{"formula": "Pd9PtAg2", "sg": "P4/mmm", "xc": "r²SCAN", "magnetisation [T]": 0.17, "spin polarisation at Fermi level [%]": -36}
{"formula": "PdCo3", "sg": "P-6m2, no. 187", "xc": "r²SCAN", "magnetisation [T]": 1.43, "spin polarisation at Fermi level [%]": -69}
{"formula": "PdNi3O", "sg": "Pm-3m, no. 221", "xc": "r²SCAN", "magnetisation [T]": 0.39, "spin polarisation at Fermi level [%]": -78}
{"formula": "Na2K2F5", "sg": "C2/m, no. 12", "xc": "r²SCAN", "magnetisation [T]": 0.083}
{"formula": "Ca2O2F5", "sg": "Cmmm, no. 65", "xc": "r²SCAN", "magnetisation [T]": 0.084}
{"formula": "Pu3FeK2O12", "sg": "C2/m, no. 12", "xc": "r2SCAN+U", "magnetisation [T]": 0.41}
{"formula": "OsBiBaO6", "sg": "P312, no. 149", "xc": "r²SCAN", "magnetisation [T]": 0.077, "spin polarisation at Fermi level [%]": 100}
{"formula": "Ni2Sr5Sb", "sg": "I4/mcm, no. 140", "xc": "r²SCAN", "magnetisation [T]": 0.009, "spin polarisation at Fermi level [%]": -3}
{"formula": "La2Rh4SnSb3", "sg": "P-4m2", "xc": "r²SCAN", "magnetisation [T]": 0.044, "spin polarisation at Fermi level [%]": 9}
{"formula": "Bi5MnCe3", "sg": "P63/mcm, no. 193", "xc": "r2SCAN+rVV10", "magnetisation [T]": 0.31, "spin polarisation at Fermi level [%]": 54}
{"formula": "ZnCoNb", "sg": "P-62m, no. 189", "xc": "r²SCAN", "magnetisation [T]": 0.027, "spin polarisation at Fermi level [%]": 12}
{"formula": "Al2PdMn", "sg": "P4/mmm, no. 123", "xc": "r²SCAN", "magnetisation [T]": 0.67, "spin polarisation at Fermi level [%]": -27}
{"formula": "MgAg6F12", "sg": "R-3, no. 148", "xc": "r²SCAN", "magnetisation [T]": 0.17, "spin polarisation at Fermi level [%]": -100}
{"formula": "OsBaRb2O4", "sg": "I-4, no. 82", "xc": "r²SCAN", "magnetisation [T]": 0.15}
{"formula": "VKP4O12", "sg": "C2/m, no. 12", "xc": "r2SCAN+U", "magnetisation [T]": 0.087}
{"formula": "CoNi2PtN", "sg": "P4/mmm", "xc": "r²SCAN", "magnetisation [T]": 0.70, "spin polarisation at Fermi level [%]": -71}
{"formula": "ZnAu14Cr", "sg": "Amm2, no. 38", "xc": "r²SCAN", "magnetisation [T]": 0.18, "spin polarisation at Fermi level [%]": -19}
{"formula": "Pd9TiHf2", "sg": "P4/mmm, no. 123", "xc": "r²SCAN", "magnetisation [T]": 0.019, "spin polarisation at Fermi level [%]": 71}
{"formula": "MgMn2O9P2", "sg": "Pnma, no. 62", "xc": "r2SCAN+U", "magnetisation [T]": 0.58}
{"formula": "UPd3K2S6", "sg": "Fmmm, no. 69", "xc": "r²SCAN", "magnetisation [T]": 0.080}
{"formula": "CeGdAl2O6", "sg": "Imm2", "xc": "r2SCAN+U", "magnetisation [T]": 0.66}
{"formula": "Gd3NSe3", "sg": "Pnma, no. 62", "xc": "r²SCAN", "magnetisation [T]": 0.49}
{"formula": "TiAmO3Cl", "sg": "C2/m, no. 12", "xc": "r²SCAN", "magnetisation [T]": 0.74}
{"formula": "RuH2Cl6", "sg": "C2/c, no. 15", "xc": "r2SCAN+rVV10", "magnetisation [T]": 0.12}
{"formula": "InMg5Y4", "sg": "C2/m, no. 12", "xc": "r²SCAN", "magnetisation [T]": 0.010, "spin polarisation at Fermi level [%]": 11}
{"formula": "Mn5CoO12", "sg": "C2/m, no. 12", "xc": "r2SCAN+U+rVV10", "magnetisation [T]": 1.00}
{"formula": "CsFe3Se2O6F6", "sg": "P-3m1, no. 164", "xc": "r2SCAN+U", "magnetisation [T]": 0.21}
{"formula": "Pu2MgCl6", "sg": "C2/m, no. 12", "xc": "r2SCAN+rVV10", "magnetisation [T]": 0.59}
{"formula": "Co5V2Ta", "sg": "I4/mmm, no. 139", "xc": "r²SCAN", "magnetisation [T]": 0.96, "spin polarisation at Fermi level [%]": 69}
{"formula": "PuInF6", "sg": "Fm-3m, no. 225", "xc": "r2SCAN+U", "magnetisation [T]": 0.35}
{"formula": "Cr2Mg3O8", "sg": "C2221, no. 20", "xc": "r2SCAN+U", "magnetisation [T]": 0.16}
{"formula": "Ru2KO8", "sg": "C2/m, no. 12", "xc": "r²SCAN", "magnetisation [T]": 0.062, "spin polarisation at Fermi level [%]": 100}